First-principles data

Q: What does r2SCAN meta-GGA give for the (021) surface of InGaSeS2 in Cc?
A: The surface energy is 0.46 J/m².

Task: estimate the harmonic phonons in HSE06 (as a correction to r2SCAN's) result for ZnSn(BO₃)₂ in R3̄, No. 148.
Answer: mean phonon frequency by HSE06 540 cm⁻¹, zero-point energy by HSE06 100.5 meV per atom, lowest phonon among the waves that double the cell (negative if imaginary) by HSE06 85 cm⁻¹ and highest phonon by HSE06 1420 cm⁻¹

Task: estimate the Boltzmann equation in the hybrid HSE06 result for KNaGdNbO₅ in P4/nmm, No. 129 (remark: without scattering by spins).
Answer: ratio of the best direction's lattice thermal conductivity to the worst's at 300 K by the Boltzmann equation in HSE06 1.55, lattice thermal conductivity in its worst direction at 300 K by the Boltzmann equation in HSE06 1.77 W/(m K), mean lattice thermal conductivity at 300 K by the Boltzmann equation in HSE06 2.42 W/(m K) and mean lattice thermal conductivity in HSE06 at 300 K in grains of 50 nm 1.8 W/(m K)

Q: What does r2SCAN+U give for Li₅Bi₂Fe₃O₁₀ in P1, No. 1?
A: The density is 5.84 g/cm³ and the energy above competing phases is 185 meV/atom.

Task: estimate the r2SCAN meta-GGA result for Zn₃In₂Te₆ in R3, No. 146.
Answer: calculated least direct gap 1.20 eV

Q: What does r2SCAN+rVV10 give for a (102)-oriented surface of In₂GeS in I4̄2d, No. 122?
A: The surface energy is 0.67 J/m².

Q: What does r2SCANh give for Ag₂V₂O₇ in P1̄, No. 2?
A: The calculated band gap is 1.44 eV.

Task: estimate the r2SCAN meta-GGA result for the (211) surface of Zr4CN in Imma.
Answer: surface energy 2.04 J/m²

Q: What does strained cells' stresses (r2SCAN+rVV10) give for TlYTe₂ in R3̄m, No. 166 (temperature: 900, carriers: electrons, doping: 19)?
A: The longitudinal modulus, as AMSET was given it is 65 GPa.

Q: What does G0W0@r2SCAN, with spin-orbit coupling where it matters, at 300 K give for BaTeS₃ in Pnma, No. 62?
A: The density-of-states mass of the holes by G0W0 is 2.72 mₑ.

Q: What does r2SCAN+U give for Ca₂Cu₃O₅ in Cmmm, No. 65?
A: The volume is 11.8 Å³ per atom.

Task: estimate the r2SCAN meta-GGA result for the (110) surface of FeAl3Si2 in Pbcn (no spin).
Answer: surface energy 1.32 J/m²

Q: What does r2SCAN+D4 give for ZnAl₂GeN₄ in Pmn2₁, No. 31?
A: The density is 4.77 g/cm³ and the energy above competing phases is -3 meV/atom.

Q: What does perturbation theory (r2SCAN) give for CaSb₂Te₄ in R3̄m, No. 166?
A: The electronic permittivity, as AMSET was given it is 17.2.

Task: estimate the r2SCAN meta-GGA result for HfNb₂C₂ in R3̄m, No. 166.
Answer: volume 13.4 Å³ per atom

Task: estimate the r2SCAN meta-GGA result for a (211)-oriented surface of CoBe₂ in Fd3̄m, No. 227.
Answer: work function 4.45 eV